Simulation summary

Q: What does DFT-PBEsol give for a neutral N vacancy (site 2 of 2) in Hf4CN3 in R-3m (32-atom cell)?
A: The mean outward relaxation of the nearest neighbours around the defect is 0.042 Å and the largest atomic shift in the host crystal is 0.043 Å.

Task: estimate the PBE+D3(BJ) result for a neutral vacancy on the sulfur sublattice in In3GaSe3S in P3m1, No. 156 (32 atoms per supercell).
Answer: mean outward relaxation of the nearest neighbours around the defect -0.231 Å and largest atomic shift in the host crystal 0.232 Å

Q: What does DFT-PBEsol give for a neutral vacancy on the chromium sublattice (site 1 of 2) in MoCr3B4 in Amm2, No. 38 (24 atoms per supercell)?
A: The mean outward relaxation of the nearest neighbours around the defect is -0.028 Å and the largest atomic shift in the host crystal is 0.057 Å.

Q: What does PBE+D3(BJ) give for a neutral vacancy on the sulfur sublattice (site 2 of 4) in SnSSe in P3m1, No. 156 (36 atoms per supercell)?
A: The mean outward relaxation of the nearest neighbours around the defect is 0.058 Å and the largest atomic shift in the host crystal is 0.630 Å.

Task: estimate the DFT-r2SCAN result for a neutral vacancy on the yttrium sublattice in Y2PCl3 in P4/mmm, No. 123 (24 atoms per supercell).
Answer: mean outward relaxation of the nearest neighbours around the defect 0.072 Å and largest atomic shift in the host crystal 0.109 Å

Q: What does DFT-PBE give for a neutral V vacancy in Sr2GaVO6 in Fm-3m (40-atom cell)?
A: The mean outward relaxation of the nearest neighbours around the defect is 0.137 Å and the largest atomic shift in the host crystal is 0.137 Å.

Q: What does PBE+D3(BJ) give for a neutral vacancy on the iodine sublattice (site 1 of 4) in lead iodide in P6_3mc, No. 186 (36 atoms per supercell)?
A: The mean outward relaxation of the nearest neighbours around the defect is -0.260 Å and the largest atomic shift in the host crystal is 0.268 Å.

Q: What does DFT-PBE give for a neutral vacancy on the nitrogen sublattice (site 1 of 6) in In5GaN6 in P3m1, No. 156 (36 atoms per supercell)?
A: The mean outward relaxation of the nearest neighbours around the defect is -0.036 Å and the largest atomic shift in the host crystal is 0.179 Å.

Task: estimate the DFT-PBE result for a neutral cobalt-on-rhodium antisite defect in RhCo in R-3m, No. 166 (32 atoms per supercell).
Answer: mean outward relaxation of the nearest neighbours around the defect -0.033 Å and largest atomic shift in the host crystal 0.046 Å

Q: What does DFT-r2SCAN give for a neutral vacancy on the titanium sublattice (site 2 of 2) in ordered Hf0.25Ti0.75Si2 in C222, No. 21 (36 atoms per supercell)?
A: The mean outward relaxation of the nearest neighbours around the defect is -0.031 Å and the largest atomic shift in the host crystal is 0.136 Å.

Task: estimate the DFT-PBEsol result for a neutral vacancy on the oxygen sublattice in ruthenium dioxide in P4_2/mnm, No. 136 (24 atoms per supercell).
Answer: mean outward relaxation of the nearest neighbours around the defect -0.011 Å and largest atomic shift in the host crystal 0.039 Å

Task: estimate the DFT-PBEsol result for a neutral H vacancy (2-fold site) in K2PdH4 in I4/mmm (35-atom cell).
Answer: mean outward relaxation of the nearest neighbours around the defect 0.109 Å and largest atomic shift in the host crystal 0.155 Å

Q: What does DFT-PBE give for a neutral vacancy on the oxygen sublattice (next to 1 Ti) in tetragonal barium titanate in P4mm, No. 99 (30 atoms per supercell)?
A: The mean outward relaxation of the nearest neighbours around the defect is 0.337 Å and the largest atomic shift in the host crystal is 0.337 Å.

Task: estimate the DFT-PBE result for a neutral vacancy on the oxygen sublattice in alpha-sodium aluminate (biaxial ε∥ = +1.2%, (0001) plane in the ordered lattice's basis, cell size 28 atoms).
Answer: mean outward relaxation of the nearest neighbours around the defect 0.004 Å and largest atomic shift in the host crystal 0.013 Å

Task: estimate the DFT-PBE result for a neutral vacancy on the nickel sublattice (site 2 of 3) in Co2PtNi3Si6 in Pm, No. 6 (24 atoms per supercell).
Answer: mean outward relaxation of the nearest neighbours around the defect -0.035 Å and largest atomic shift in the host crystal 0.056 Å

Q: What does DFT-PBE give for a neutral vacancy on the nickel sublattice in RuNi2AgAl4 in R-3m, No. 166 (32 atoms per supercell)?
A: The mean outward relaxation of the nearest neighbours around the defect is -0.007 Å and the largest atomic shift in the host crystal is 0.160 Å.

Task: estimate the DFT-PBEsol result for a neutral Zn vacancy in MgZnO2 in P4/mmm (32-atom cell).
Answer: mean outward relaxation of the nearest neighbours around the defect 0.140 Å and largest atomic shift in the host crystal 0.148 Å

Q: What does DFT-PBE give for a neutral vacancy on the germanium sublattice (next to 4 Ge) in SnGe2 in P3m1, No. 156 (24 atoms per supercell)?
A: The mean outward relaxation of the nearest neighbours around the defect is -0.594 Å and the largest atomic shift in the host crystal is 2.105 Å.

Q: What does r2SCAN+D3(BJ) give for a neutral vacancy on the selenium sublattice (next to 3 Hf) in HfTiSe2Te2 in P3m1, No. 156 (24 atoms per supercell)?
A: The mean outward relaxation of the nearest neighbours around the defect is -0.005 Å and the largest atomic shift in the host crystal is 0.034 Å.

Task: estimate the DFT-PBEsol result for a neutral vacancy on the germanium sublattice (3-fold site) in SnSi3C2Ge2 in R3m, No. 160 (32 atoms per supercell).
Answer: mean outward relaxation of the nearest neighbours around the defect -0.468 Å and largest atomic shift in the host crystal 0.491 Å

Q: What does DFT-PBE give for a neutral niobium-on-tantalum antisite defect in Ta2NbN3 in P-6m2, No. 187 (24 atoms per supercell)?
A: The mean outward relaxation of the nearest neighbours around the defect is 0.009 Å and the largest atomic shift in the host crystal is 0.010 Å.

Q: What does DFT-PBE give for a neutral Cu vacancy in CuRh2S4 in I41/amd (28-atom cell)?
A: The mean outward relaxation of the nearest neighbours around the defect is 0.004 Å and the largest atomic shift in the host crystal is 0.038 Å.

Q: What does DFT-PBEsol give for a neutral vacancy on the cobalt sublattice in TaRhCo2 in P4/mmm, No. 123 (32 atoms per supercell)?
A: The mean outward relaxation of the nearest neighbours around the defect is -0.007 Å and the largest atomic shift in the host crystal is 0.059 Å.

Task: estimate the DFT-PBEsol result for a neutral vacancy on the cadmium sublattice (next to 4 Te) in Cd3SeTe2 in I-4m2, No. 119 (30 atoms per supercell).
Answer: mean outward relaxation of the nearest neighbours around the defect -0.340 Å and largest atomic shift in the host crystal 0.343 Å

Q: What does PBE+D3(BJ) give for a neutral vacancy on the tellurium sublattice (site 2 of 2) in Sn2SSeTe2 in P3m1, No. 156 (24 atoms per supercell)?
A: The mean outward relaxation of the nearest neighbours around the defect is -0.014 Å and the largest atomic shift in the host crystal is 0.107 Å.

Task: estimate the DFT-PBE result for a neutral vacancy on the arsenic sublattice in Pb2Pd3As in R-3m, No. 166 (24 atoms per supercell).
Answer: mean outward relaxation of the nearest neighbours around the defect 0.044 Å and largest atomic shift in the host crystal 0.154 Å

Task: estimate the DFT-PBE result for a neutral vacancy on the gallium sublattice (next to 1 As and 3 Sb) in Ga3AsSb2 in Cm, No. 8 (30 atoms per supercell).
Answer: mean outward relaxation of the nearest neighbours around the defect -0.324 Å and largest atomic shift in the host crystal 0.398 Å

Task: estimate the DFT-PBE result for a neutral vacancy on the oxygen sublattice (site 1 of 3) in indium disilicate in C2/m, No. 12 (33 atoms per supercell).
Answer: mean outward relaxation of the nearest neighbours around the defect 0.058 Å and largest atomic shift in the host crystal 0.596 Å

Q: What does PBE+D3(BJ) give for a neutral selenium-on-tellurium antisite defect (site 2 of 2) in In4TeSe2S in P3m1, No. 156 (48 atoms per supercell)?
A: The mean outward relaxation of the nearest neighbours around the defect is -0.081 Å and the largest atomic shift in the host crystal is 0.081 Å.

Q: What does DFT-PBEsol give for a neutral germanium-on-tellurium antisite defect (site 3 of 3) in PbGe3Te4 in Cm, No. 8 (24 atoms per supercell)?
A: The mean outward relaxation of the nearest neighbours around the defect is -0.230 Å and the largest atomic shift in the host crystal is 0.301 Å.

Task: estimate the DFT-PBEsol result for a neutral magnesium-on-zinc antisite defect in MgZnSi2N4 in P2_1, No. 4 (32 atoms per supercell).
Answer: mean outward relaxation of the nearest neighbours around the defect 0.023 Å and largest atomic shift in the host crystal 0.045 Å

Task: estimate the DFT (LDA) result for a neutral vacancy on the oxygen sublattice (site 1 of 2) in Sr2TiMnO6 in I4/m, No. 87 (40 atoms per supercell).
Answer: mean outward relaxation of the nearest neighbours around the defect 0.075 Å and largest atomic shift in the host crystal 0.155 Å